First-principles data

According to r2SCAN, a (010)-oriented Ca4Al6O14 surface [No. 42] has an ionization energy of 4.90 eV. According to r2SCAN, the (001) surface of Al5Cr2V5O18 [P-1] has an ionization energy of 4.26 eV. At the r2SCAN level, the (001) facet of scheelite-type strontium molybdate(VI) shows an ionization energy of 7.41 eV. At the r²SCAN+rVV10 level, a (100)-oriented LaPb2Cl2F5 surface [No. 63] shows an ionization energy of 7.57 eV. According to r²SCAN+rVV10, the (100) facet of silicon(IV) oxide (SiO2) [No. 122] has an ionization energy of 8.63 eV. In experiments on SiO2 (amorphous), the ionisation energy is 9.4 eV. According to r2SCAN, the (0001) facet of lead metaantimonate (PbSb2O6) [No. 162] has an ionization energy of 5.95 eV. At the r²SCAN+rVV10 level, a (-112)-oriented SnPbK2IBrCl4 surface [No. 2] shows an ionization energy of 5.94 eV. At the r2SCAN level, a (001)-oriented MoZrSc2N4 surface [No. 59] shows an ionization energy of 2.95 eV. At the r2SCAN level, a (210)-oriented ordered In0.75Ga0.25N surface [No. 31] shows an ionization energy of 5.33 eV. At the r2SCAN level, the (11-20) surface of Cr2B9P13 [P3m1] (no spin) shows an ionization energy of 4.97 eV. According to r²SCAN+rVV10, a (101)-oriented Mg3Sr2Se5 surface [No. 12] has an ionization energy of 5.11 eV. At the r2SCAN level, the (10-10) surface of 4H-BaMnO3 [P63/mmc] shows an ionization energy of 3.99 eV. According to r2SCAN, the (001) facet of parawollastonite (monocalcium silicate) [No. 14] has an ionization energy of 6.09 eV. At the r²SCAN+rVV10 level, a (112)-oriented RbCsC2O4 surface [No. 62] shows an ionization energy of 4.80 eV. At the r²SCAN+rVV10 level, the (110) surface of tetragonal TlInSe2 [I4/mcm] shows an ionization energy of 4.64 eV. According to r2SCAN, the (110) surface of Ta2O5 [Pmmn] has an ionization energy of 6.80 eV.